{"compound": "pyrrole adsorbed on bare anatase TiO2(101)", "system": "coverage 0.86 per nm², intact", "method": "rev-vdW-DF2//r2SCAN+rVV10", "energy of adsorption, negative when adsorption is favorable [eV]": -0.72}